1. cubic NaW2O6 (space group Fm-3m): r2SCAN width of the clear window above the lowest plasmon 1.46 eV, width of the hyperbolic range of photon energy 0.00 eV, chroma C* 68, lightness L* 35, redness a* 68, yellowness b* 4
2. tetragonal BaAcTe2F3 (space group P4mm): r2SCAN+rVV10 width of the clear window above the lowest plasmon 0.66 eV, width of the hyperbolic range of photon energy 2.70 eV, chroma C* 12, lightness L* 85, redness a* -3, yellowness b* 11
3. tetragonal LiBi2Sb (space group P4/mmm): r2SCAN+rVV10 width of the clear window above the lowest plasmon 0.16 eV, width of the hyperbolic range of photon energy 0.00 eV, chroma C* 0.00, lightness L* 97, redness a* 0.00, yellowness b* 0.00
4. BaTaS3 (space group P63/mmc): r2SCAN+rVV10 width of the clear window above the lowest plasmon 0.86 eV, width of the hyperbolic range of photon energy 0.44 eV, chroma C* 6, lightness L* 61, redness a* -5, yellowness b* -3
5. hexagonal CdTaS2 (space group P63/mmc): r2SCAN width of the clear window above the lowest plasmon 0.00 eV, width of the hyperbolic range of photon energy 0.18 eV, chroma C* 11, lightness L* 58, redness a* -2, yellowness b* -11
6. tetragonal CsCu4Se3 (space group P4/mmm): r2SCAN+rVV10 width of the clear window above the lowest plasmon 0.42 eV, width of the hyperbolic range of photon energy 0.00 eV, chroma C* 4, lightness L* 54, redness a* -4, yellowness b* -1
7. orthorhombic Ag2Ta3TeS6 (space group Amm2): r2SCAN width of the clear window above the lowest plasmon 0.47 eV, width of the hyperbolic range of photon energy 0.13 eV, chroma C* 6, lightness L* 64, redness a* 4, yellowness b* -5
8. rhombohedral Ba2P (space group R-3m): r2SCAN+rVV10 width of the clear window above the lowest plasmon 0.54 eV, width of the hyperbolic range of photon energy 0.42 eV, chroma C* 2, lightness L* 57, redness a* -2, yellowness b* -1